{"formula": "Pt5Rh2Mo2", "sg": "#12", "case": "(1 0 0) face, 4.1 Å thick film", "xc": "PET-OMat-S (machine-learned potential)", "surface energy [J/m2]": 2.15}
{"formula": "Co2Ni3Al3", "sg": "Amm2", "xc": "SOGGA11", "remark": "doubtful: it includes the strain energy of another functional's geometry", "energy of formation [eV/atom]": -0.41}
{"formula": "IrSrBN", "sg": "#129", "case": "(1 0 0) face, 5.6 Å thick film", "xc": "rMS-RPBEl", "work function [eV]": 3.35}
{"formula": "ordered CdS0.2Te0.8", "sg": "#8", "case": "neutral cadmium-site vacancy (site 3 of 5), periodic cell with 30 atoms", "xc": "r²SCAN", "mean outward shift of the defect site's first shell of neighbours [Å]": -0.256, "largest shift of a host atom [Å]": 0.288}
{"formula": "PtSn3S4Se4", "sg": "#6", "case": "neutral interstitial oxygen, periodic cell with 24 atoms", "xc": "GGA-PBEsol", "calculated widest gap near the Fermi level [eV]": 0.518, "calculated gap between filled and empty levels [eV]": 0.518}
{"formula": "Bi3SbSTe5", "sg": "#8", "case": "neutral bismuth-on-tellurium antisite defect (site 2 of 5), periodic cell with 30 atoms", "xc": "SCAN+rVV10", "calculated widest gap near the Fermi level [eV]": 0.340, "calculated gap between filled and empty levels [eV]": 0.000}
{"formula": "TiWNb2C4", "sg": "#160", "case": "(11-20) face, 6.2 Å thick film", "xc": "GGA-PBEsol", "density of states within about 0.2 eV of the Fermi level [states/eV per atom]": 0.488}
{"formula": "Ag3Pt2Sc3", "sg": "#189", "case": "(10-10) face, 12.5 Å thick film", "xc": "HSE06", "density of states within about 0.2 eV of the Fermi level [states/eV per atom]": 0.479}
{"formula": "Mn4AlC2As", "sg": "P-6m2", "case": "(11-20) surface, 5.8 Å film", "xc": "HSE06", "remark": "doubtful: it includes the strain energy of another functional's geometry", "surface energy [J/m2]": 1.43}
{"formula": "CdSbO2F", "sg": "#11", "case": "two-dimensional (2D) nanosheet, 1L", "xc": "r²SCAN+D4", "energy of formation [eV/atom]": -1.55}
{"formula": "Al8Mo2Ti", "sg": "#8", "case": "iron replacing molybdenum (next to 12 Al), 1/10 substitution", "xc": "GGA-PBEsol", "density of states within about 0.4 eV of the Fermi level [states/eV per atom]": 0.473, "spin polarisation near the Fermi level [%]": -1.69, "net spin moment of the cell [μB]": 1.861, "largest spin moment on one atom [μB]": 1.667}
{"formula": "MgCd3SeTe3", "sg": "P3m1", "case": "neutral F interstitial, 32-atom cell, from the pure elements", "xc": "optPBE-vdW", "remark": "doubtful: it includes the strain energy of another functional's geometry", "defect formation energy [eV]": -2.96}
{"formula": "Co3SnGe2", "sg": "#191", "xc": "GGA-PBEsol", "density of states within about 0.4 eV of the Fermi level [states/eV per atom]": 0.558}
{"formula": "Ti6CSb2", "sg": "#189", "case": "chlorine replacing carbon, 1/6 substitution", "xc": "r²SCAN", "density of states within about 0.4 eV of the Fermi level [states/eV per atom]": 0.849}
{"formula": "AlZr2N", "sg": "#166", "case": "(11-20) face, 8.0 Å thick film", "xc": "GGA-PBEsol", "density of states within about 0.2 eV of the Fermi level [states/eV per atom]": 0.553}
{"formula": "AgBrCl", "sg": "#11", "case": "two-dimensional (2D) nanosheet, 1L", "xc": "HSE06+D3(BJ)", "remark": "doubtful", "work function [eV]": 6.96}
{"formula": "Ga2Te2S3", "sg": "#12", "xc": "PET-OMAD-S+D3(BJ) (machine-learned potential)", "volume [Å³/atom]": 23.3}
{"formula": "InZnAg2", "sg": "#139", "case": "(1 0 0) face, 4.1 Å thick film", "xc": "LDA", "remark": "doubtful", "density of states within about 0.2 eV of the Fermi level [states/eV per atom]": 0.457}
{"formula": "In2B2PAs3", "sg": "Cm", "xc": "r²SCAN+D3(BJ)-ATM", "energy of formation [eV/atom]": 0.09}
{"formula": "ordered In0.4Ga0.4Al0.2As", "sg": "#119", "case": "(1 0 0) face, 4.1 Å thick film", "xc": "HSE12s+SOC", "calculated smallest direct gap [eV]": 2.051}
{"formula": "Ti3Ir2Pt", "case": "(101) film, about 11 Å thick ({301} on the underlying tetragonal axes), with Co for the outermost Ir", "xc": "vdW-DF2", "density of states within about 0.2 eV of the Fermi level [states/eV per atom]": 0.912, "spin polarisation near the Fermi level [%]": 2.98, "largest spin moment on one atom [μB]": 0.367}
{"formula": "Pt3Fe8Mn", "sg": "#10", "case": "lead replacing platinum (next to 11 Fe and 1 Mn), 1/6 substitution", "xc": "vdW-DF-cx", "remark": "not the ground state", "density of states within about 0.4 eV of the Fermi level [states/eV per atom]": 1.202, "spin polarisation near the Fermi level [%]": -24.74, "net spin moment of the cell [μB]": 48.09, "largest spin moment on one atom [μB]": 3.079}
{"formula": "AlRu4Ta2Ti", "sg": "#166", "case": "(11-20) face, 10.9 Å thick film", "xc": "HISS", "work function [eV]": 4.75}
{"formula": "HfIr2Zn", "sg": "Fm-3m", "case": "(110) surface, 4.4 Å film", "xc": "optB86b-vdW", "work function [eV]": 4.57}